Computed values

TaPdSi (P-62m, #189); r2SCAN+rVV10; density of states within about 0.2 eV of the Fermi level: 0.759 states/eV per atom